{"formula": "BaSrCdB2O6", "sg": "Cm", "xc": "DFT (PBEsol)", "mean electron mass [m_e]": 0.45}